MACE-MPA-0 (machine-learned potential) run on ScIn2YN4 (space group C2/m) finished: incompressibility = 140 GPa
PBE0@PBE run on elpasolite Cs₂NaBiF₆ finished: calculated band gap = 7.22 eV